[r2SCAN+rVV10] amorphous Al0.62Nb0.38O1.88 (remark: a learned potential made the glass): mass per unit volume = 3.910 g/cm3, elastic modulus (E) = 121.110 GPa, avg. CN of cations = 5.044, average bond distance = 1.890 Å, energy of formation = -3.040 eV atom⁻¹
[r2SCAN+rVV10] amorphous Sn0.79W0.13Ga0.08O2.09 (remark: a learned potential made the glass): vibrational specific heat (harmonic, T = 100 K) = 0.156 J/(g K), vibrational specific heat (harmonic, T = 150 K) = 0.230 J/(g K), vibrational specific heat (harmonic, T = 200 K) = 0.289 J/(g K), vibrational specific heat (harmonic, T = 250 K) = 0.333 J/(g K), vibrational specific heat (harmonic, T = 300 K) = 0.366 J/(g K), vibrational specific heat (harmonic, T = 400 K) = 0.410 J/(g K)
[r2SCAN+rVV10] amorphous In0.57Zn0.29Al0.14O1.355 (remark: a learned potential made the glass; this method failed its lab check; its conductivities tend to be low): Allen-Feldman thermal conductivity at 100 K = 0.446 W/m-K, Allen-Feldman thermal conductivity at 150 K = 0.584 W/m-K, Allen-Feldman thermal conductivity at 200 K = 0.678 W/m-K, Allen-Feldman thermal conductivity at 250 K = 0.741 W/m-K, Allen-Feldman thermal conductivity at 400 K = 0.837 W/m-K, Allen-Feldman thermal conductivity at 500 K = 0.866 W/m-K
[r2SCAN+rVV10] amorphous Ge0.05Te0.85Se0.1 (remark: a learned potential made the glass): volumetric mass density = 5.58 g/cm3
[r2SCAN+rVV10] amorphous Ta20Te80 oxide (remark: a learned potential made the glass; this method failed its lab check; its conductivities tend to be low): Allen-Feldman thermal conductivity at 600 K = 0.618 W/m-K
[r2SCAN+rVV10] amorphous Si0.11Se0.89 (remark: a learned potential made the glass; its conductivities tend to be high): κ_min (Cahill-Pohl, 300 K) = 0.23 W/m-K, Cahill-Pohl lower limit to the thermal conductivity at high T = 0.24 W/m-K, longitudinal sound speed cL = 2.02 km s⁻¹, transverse sound velocity = 1.08 km s⁻¹
[r2SCAN+rVV10] amorphous Ta84Hf16 oxide (remark: a learned potential made the glass): volumetric mass density = 7.83 g/cm3
[hybrid DFT (HSE06)] amorphous Si4O5N2, Br on O's site, mean over sites (remark: this method failed its lab check in oxides; a learned potential made the glass; HSE06 spreads holes too much in silica; the carrier often lies away from the defect): (+/0) donor level above the valence band = 2.83 eV, (+/0) donor level below the conduction band = 2.62 eV
[r2SCAN+rVV10] amorphous Si53Al47 oxynitride with 25% N (remark: a learned potential made the glass; this method failed its lab check; its conductivities tend to be low): Allen-Feldman thermal conductivity at 100 K = 0.483 W/m-K, Allen-Feldman thermal conductivity at 150 K = 0.739 W/m-K, Allen-Feldman thermal conductivity at 200 K = 0.930 W/m-K, Allen-Feldman thermal conductivity at 250 K = 1.07 W/m-K, Allen-Feldman thermal conductivity at 400 K = 1.31 W/m-K, Allen-Feldman thermal conductivity at 500 K = 1.40 W/m-K
[r2SCAN+rVV10] amorphous As0.48Sb0.14Se0.38 (remark: a learned potential made the glass; this method failed its lab check; its conductivities tend to be low): Allen-Feldman thermal conductivity at 600 K = 0.147 W/m-K
[r2SCAN+rVV10] amorphous Zn0.44Ge0.3W0.2In0.06O1.73 (remark: a learned potential made the glass): vibrational specific heat (harmonic, T = 500 K) = 0.492 J/(g K), vibrational specific heat (harmonic, T = 600 K) = 0.510 J/(g K)
[a learned potential] amorphous Si0.51Ta0.28Sc0.21O2.035: density (d) = 4.006 g/cm3, atomic number density = 68.447 atoms/nm³, cation coordination number (average) = 4.722
[r2SCAN+rVV10] amorphous In0.78Al0.13Mg0.09O1.455 (remark: a learned potential made the glass): electronic contribution to the dielectric constant = 4.13, total static dielectric constant = 14.6
[r2SCAN+rVV10] amorphous Al0.64Sr0.27Si0.09O1.41 (remark: a learned potential made the glass): electronic contribution to the dielectric constant = 2.73, total static dielectric constant = 9.01
[DFT (r2SCAN)] amorphous Si0.84Y0.16O1.92 (remark: a learned potential made the glass): ΔEf = -3.033 eV atom⁻¹
[hybrid DFT (HSE06)] amorphous Ge–O (33.3 at.% Ge and 66.7 at.% O), H_i (remark: this method missed its lab check; a learned potential made the glass; often inside a band): standard deviation over sites of the vertical charge transition level above the VBM, charge 0 to -1 = 0.15 eV